First-principles data

Calculations on CrH₆Ra₂ [Fm-3m, No. 225] with r2SCAN meta-GGA yield a dNN(Cr–H) of 1.78 angstrom and a dNN(Ra–H) of 2.94 angstrom. With r2SCAN meta-GGA, we obtain for Ba₂O₇Sb₂ [Imma, No. 74] an occupation n_2p per O atom of 5.2 and a normalized first moment of the occupied O 2p projected density of states about the VBM of -2.09 eV.